Simulation summary

TiSnS4 in P-3m1 / PBE+D3(BJ) (remark: doubtful: the gap is so narrow that the bands may be inverted) / hole mass (harmonic mean over directions): 0.679 m_e
trigonal Sr<sub>3</sub>ZrTi<sub>2</sub>O<sub>9</sub> in P-3m1, +1.5% shear strain between [11-20] and [0001] / PBEsol (remark: doubtful) / hole mass (harmonic mean over directions): 1.184 m_e